With transition-state theory on HSE06-D3(BJ)//r2SCAN+rVV10, we obtain for the reaction O-H* + SiI4 → O-SiI3* + HI (first ligand exchange) on amorphous SiO2 with 4.1 OH per nm² (1.45 nm² cell) (remark: r2SCAN+rVV10 missed its lab check on barriers; one patch of a glass that a learned potential made) a log10(r/s⁻¹) per free site from the gas at 1 Torr and 200 °C of -4.0, a log10(r/s⁻¹) per free site from the gas at 1 Torr and 300 °C of -3.4, a log10(r/s⁻¹) per free site from the gas at 1 Torr and 400 °C of -3.0, a log_10 k(100 °C) for barrier crossing by the adsorbed reactant (k in s⁻¹) of -6.8, a log_10 k(200 °C) for barrier crossing by the adsorbed reactant (k in s⁻¹) of -2.9 and a log_10 k(300 °C) for barrier crossing by the adsorbed reactant (k in s⁻¹) of -0.3.